Computed values

According to r2SCAN + T-matrix and Boltzmann transport, the Li interstitial (Liᵢ) in zinc-blende gallium monoarsenide (charge state +1, free-carrier scattering neglected) (remark: this method missed its lab check on dopants that give free carriers; the defect's scattering is probably a little low) has a defect density threshold for 10% suppression of κph at T = 300 K of 5.1e+19 cm⁻³.
At the PBEsol (partly with r2SCAN force constants) + T-matrix and Boltzmann transport level, a W substitutional on Si (W_{Si}) in 4H-carborundum (4H structure, k site of the Si sublattice, defect charge +2, phonon-carrier scattering excluded, isotropic average) (remark: the same calculation in r2SCAN missed its lab check on dopants that give free carriers; the defect's scattering is probably a little low; from a small supercell, whose images affect the defect strongly) shows a defect density threshold for 10% suppression of κph at T = 300 K of 6.7e+17 cm⁻³ and a defect density threshold for 50% suppression of κph at T = 300 K of 2.3e+19 cm⁻³.
According to HSE06 (partly with r2SCAN force constants) + T-matrix and Boltzmann transport, a substitutional Li atom (Li_{Ge}) in diamond-cubic germanium (Fd3̄m) (net charge -3, off-centre Li in the optimised geometry, akin to an interstitial with an adjacent vacancy, scattering by mobile carriers omitted) (remark: the same calculation in r2SCAN missed its lab check on dopants that give free carriers; rough, as its electronic state depends on the k-points; rough, as an atom is too loosely held to be harmonic) has a defect density threshold for 10% suppression of κph at T = 300 K of 3.2e+18 cm⁻³ and a defect density threshold for 50% suppression of κph at T = 300 K of 4.8e+19 cm⁻³.
At the PBEsol (partly with r2SCAN force constants) + T-matrix and Boltzmann transport level, Cr on Ga's site in ZnInGaO4 (R3m) (ordered model, charge +1, 2 unpaired electrons, no free-carrier scattering, averaged over directions) (remark: the same calculation in r2SCAN missed its lab check on dopants that give free carriers; the defect's scattering is probably a little low; leaves out scattering by the defect's spin or reorientation; the real, disordered material conducts heat much less well) shows a defect density threshold for 10% suppression of κph at T = 300 K of 3.2e+20 cm⁻³.